First-principles data

## zincblende boron monophosphide, B-site Co, defect charge +1, spin magnetic moment 1 μB
DFT (r2SCAN) results
remark: rough, as its spin state depends on the k-points
distance from Co to P (the 4 nearest P): 2.10 Å
stretching force constant between Co and P (the 4 nearest P): 13.1 eV/Å²

## zincblende indium(III) phosphide, In-site Co, -1 charge state with 3 unpaired e⁻
hybrid DFT (HSE06) results
distance from Co to P (the 4 nearest P): 2.40 Å
stretching force constant between Co and P (the 4 nearest P): 4.2 eV/Å²

## zinc-blende AlP (F-43m), Co on Al's site, charge -1, 3 unpaired electrons
DFT (PBEsol) results
distance from Co to P (the 4 nearest P): 2.25 Å
stretching force constant between Co and P (the 4 nearest P): 5.9 eV/Å²